With PBEsol ΔSCF on r²SCAN+rVV10 geometries, we obtain for a surface Ti atom (bonded to H and 7 Si, and to C and Al of the adsorbate; 0.1 Å above the adsorbate-free surface's top heavy atom) beside reacted AlMe2Cl (inserted into a surface bond) on bare, unpassivated (001) surface of the C54 polymorph of TiSi2 (coverage 0.64 per nm²) (remark: its lab check passed, but had no case like this; the thin slab distorts; the surface is metastable, as it has a lower form; its calibration, in a metal, may not carry over; other products may be lower) an E_B(Ti 2p3/2) (E_F = 0, calibrated to one experimental line) of 453.90 eV.
Calculations on a surface Ti atom (bonded to 5 N, and to O of the adsorbate; 0.2 Å above the adsorbate-free surface's top heavy atom) beside intact adsorbed OH on clean TiN(100) surface (coverage 0.86 per nm²) with RPBE ΔSCF on r²SCAN+rVV10 geometries (remark: its lab check passed, but had no case like this; its calibration, in a metal, may not carry over) yield an E_B(Ti 2p3/2) (E_F = 0, calibrated to one experimental line) of 455.50 eV.